crystal, symmetry, method, electron effective mass mn* (density of states) [mₑ], conduction-band effective DOS at 300 K [cm⁻³], E(next same-spin CB) − E(lowest CB) [eV], hole DOS effective mass [mₑ], effective density of states in the valence band at 300 K [cm⁻³], spacing between the uppermost valence band and the next one of like spin [eV]
LaCeAg₂O₂Te₂, #99, DFT-r2SCAN, 6.5, 4.1e+20, 0.00, 18, 2e+21, 0.80